DFT results

HSE06 hybrid DFT predicts that a hole-induced peroxide defect (self-trapped holes, net charge +2) in amorphous InGaZnO4 generated by melt quenching at 270 K/ps (within a few Å of an O site at E_V, initially d(O–Ga) = 1.86 Å, d(O–Zn) = 1.93 Å and d(O–In) = 2.09 Å) (remark: a learned potential made the glass; not checked against measurements, and a related check on crystals missed; one site in one model) has a (2+/0) thermodynamic transition level below the conduction band edge of 1.82 eV and a (2+/0) thermodynamic transition level above the valence band edge of 0.80 eV. DD-PBE0 gives an O vacancy holding one H in amorphous Ga-Zn oxide (Ga:Zn = 5:1) (mean over sites) (remark: a learned potential made the glass; not checked against measurements) a (+/-) thermodynamic transition level below the conduction band edge of 0.42 eV and a CTL (+1/-1) depth from the CBM, including any downhill hop at each charge of 0.34 eV. HISS predicts that interstitial molecular O2 in amorphous indium zinc oxide (In:Zn = 1:3) (mean of void-adjacent sites) (remark: a learned potential made the glass; not checked against measurements, and a related check on crystals missed) has a (0/2-) thermodynamic transition level below the conduction band edge of 1.01 eV, a (0/-) thermodynamic transition level below the conduction band edge of 1.24 eV and a (-/2-) thermodynamic transition level below the conduction band edge of 0.76 eV. r2SCAN meta-GGA gives N on O's site in amorphous In-Ga-Zn oxide (In:Ga:Zn = 2:1:2) (at an O site originally bonded to Zn at 1.97 Å, In at 2.04 Å, In at 2.09 Å) (remark: a learned potential made the glass; not checked against measurements, and a related check on crystals missed; a single hole may be bound too weakly; one site in one model) a (+/0) thermodynamic transition level below the conduction band edge of 0.59 eV and a (+/0) thermodynamic transition level above the valence band edge of 0.71 eV. HSE06 hybrid DFT predicts that oxygen vacancy in amorphous In–Ga–Zn–O (In:Ga:Zn = 10:1:1) (simulation cell of 177 atoms, sample ID 4) (remark: a learned potential made the glass; not checked against measurements; the RPA puts such levels lower in energy; the neutral vacancy may ionise in a larger cell) has an energy of the conduction band minimum relative to the (+2/0) transition level, between each charge state's most favourable site of -0.64 eV. r2SCAN meta-GGA gives N on O's site in amorphous In2O3 (at an O site originally bonded to In at 2.09 Å, In at 2.14 Å, In at 2.21 Å, In at 2.27 Å) (remark: a learned potential made the glass; not checked against measurements, and a related check on crystals missed; a single hole may be bound too weakly; one site in one model) a (+/0) thermodynamic transition level below the conduction band edge of -0.01 eV, a (0/-) thermodynamic transition level below the conduction band edge of 0.36 eV, a (+/0) thermodynamic transition level above the valence band edge of 1.06 eV and a (0/-) thermodynamic transition level above the valence band edge of 0.69 eV. r2SCAN meta-GGA gives the N dopant at the O site of amorphous In-Zn-O with cation ratio In:Zn = 1:5 (on a fourfold-coordinated O site with Zn neighbors at 1.93, 1.99, 2.04 and 2.07 Å in the defect-free host) (remark: a learned potential made the glass; not checked against measurements, and a related check on crystals missed; the RPA puts such levels lower in energy; one site in one model; in a larger cell the conduction band may take its electrons) a (+/-) thermodynamic transition level below the conduction band edge of 0.14 eV. DD-PBE0 gives amorphous gallium zinc oxide (Ga:Zn = 2:1 in atomic ratio) with interstitial oxygen (site forming a peroxide in charge state 0, one O bonded to Ga (1.90 Å) and two Zn (2.15 and 2.31 Å), the other to two Zn (2.01 and 2.04 Å)) (remark: a learned potential made the glass; not checked against measurements, and a related check on crystals missed; a single hole may be bound too weakly; one site in one model) a (0/-) thermodynamic transition level below the conduction band edge of 2.02 eV, a (-/2-) thermodynamic transition level below the conduction band edge of 2.23 eV, a (0/-) thermodynamic transition level above the valence band edge of 2.40 eV and a (-/2-) thermodynamic transition level above the valence band edge of 2.19 eV.